DFT results

formula  space group  case  method  remark  surface energy σ [J m⁻²]
Rb₂Pb₂O₃(301) slab  I2₁3  -  DFT (r2SCAN)  may be polar  0.48
V₃Ga₂N(221) slab  P4₁32  -  DFT (r2SCAN)  -  1.92
Y₄NiGe₈(110) slab  Pmm2  spin polarisation off  DFT (r2SCAN)  -  1.09
Fe₅Ge₂(110) slab  C2/m  -  r2SCAN+rVV10  -  1.74
Ni₂PdP(130) slab  I4̄  spin polarisation off  DFT (r2SCAN)  -  1.61
ordered Hf₀.₅Ti₀.₅O₂(012) slab  P2₁2₁2  -  DFT (r2SCAN)  -  1.27
ordered BeSiAs₁.₅P₀.₅(101) slab  C2  -  DFT (r2SCAN)  -  1.10
magnesium tetraboride(101) slab  Pnma  -  DFT (r2SCAN)  -  2.10
wurtzite lithium bromide(112̄0) slab  -  -  DFT (r2SCAN)  -  0.21
MnCoCuGe₂(011) slab  Pmma  -  DFT (PBEsol)  -  1.71
MnGa2S4  I-4  (100) surface  DFT (r2SCAN)  -  0.64
LiAlGeS₄(301) slab  I4̄  -  DFT (r2SCAN)  -  0.61
stannite-type Cu₂ZnSiTe₄(001) slab  -  -  r2SCAN+rVV10  -  0.52
magnesium antimonide(011̄1) slab  P3̄m1  -  DFT (r2SCAN)  -  0.57
Cr3Si-type Ti₃Pt(111) slab  -  -  DFT (r2SCAN)  -  2.25
Ni₂Nb₈O₁₅(102̄) slab  C2/c  -  DFT (r2SCAN)  -  1.12
SrAg₂GeS₄(100) slab  Ama2  -  DFT (r2SCAN)  -  0.51
Zr2Nb2C3  C2/m  (001) surface  DFT (r2SCAN)  -  2.32
TiPdGe  P-62m  (11-21) surface  DFT (r2SCAN)  -  1.58
CaAl₂Ge₂O₈(101̄0) slab  P3̄  -  DFT (r2SCAN)  -  1.12
Heusler MgNi2In  Fm-3m  (331) surface, no spin  DFT (PBEsol)  -  1.46
Ag2HgSiSeS3  Cm  (010) surface  DFT (r2SCAN)  -  0.34
MnNbOF₅·4H₂O(001) slab  P2₁  -  r2SCAN+rVV10  -  0.42
Pb₃Zr₂TiO₉(101̄0) slab  P3m1  -  DFT (r2SCAN)  -  0.91